1. Bi2OS2 in P4/nmm, temperature: 300, carriers: electrons, doping: 19: AMSET in r2SCAN with spin-orbit coupling n-type Seebeck coefficient S (10¹⁹ cm⁻³, 300 K, AMSET) -250 uV/K
2. Ga2GeTe in I-42d, temperature: 300, carriers: electrons, doping: 19: AMSET, without screening, in r2SCAN with spin-orbit coupling n-type Seebeck coefficient S (10¹⁹ cm⁻³, 300 K, AMSET) -109 uV/K
3. CuGaSeS in Cc, temperature: 300, bands: hse06, carriers: electrons, doping: 19: AMSET without the carriers' screening of phonons (r2SCAN's bands fitted to HSE06's, with spin-orbit coupling) n-type Seebeck coefficient S (10¹⁹ cm⁻³, 300 K, AMSET) -104 uV/K, n-type PF_max at 300 K calculated with AMSET 4.9 μW/(cm K²), maximum n-type power factor along the best axis at 300 K (AMSET) 5.0 μW/(cm K²), best-to-worst-axis S²σ ratio at 300 K from AMSET, at the electron concentration that maximizes the best-axis S²σ 1.0, peak n-type ZT at 300 K with an assumed lattice thermal conductivity 0.13
4. Zn2Al2S5 in P21, temperature: 300, bands: hse06, carriers: electrons, doping: 19: AMSET without the carriers' screening of phonons (r2SCAN's bands fitted to HSE06's, without spin-orbit coupling) n-type Seebeck coefficient S (10¹⁹ cm⁻³, 300 K, AMSET) -138 uV/K, n-type PF_max at 300 K calculated with AMSET 2.1 μW/(cm K²), maximum n-type power factor along the best axis at 300 K (AMSET) 2.3 μW/(cm K²), best-to-worst-axis S²σ ratio at 300 K from AMSET, at the electron concentration that maximizes the best-axis S²σ 1.1, peak n-type ZT at 300 K with an assumed lattice thermal conductivity 0.06